Computed values

Formula; Symmetry; System; Functional; Result
CuPdLa2Ge2; No. 187; [1-100] axis strained uniaxially by +1.6%; HSE06; "DOS near E_F (about ±0.2 eV) 0.367 states/eV per atom; E_strained − E_unstrained 1.830 meV/atom; tension-positive uniaxial stress 1.694 GPa"
Pd3SeS5; No. 156; -; rVV10; "modulus of rigidity (Hill average) 29.58 GPa; Young's modulus (Voigt–Reuss–Hill average) 76.00 GPa; stiffness matrix element C11 152.4 GPa; stiffness matrix element C12 54.99 GPa; stiffness matrix element C13 37.21 GPa; stiffness matrix element C33 51.76 GPa"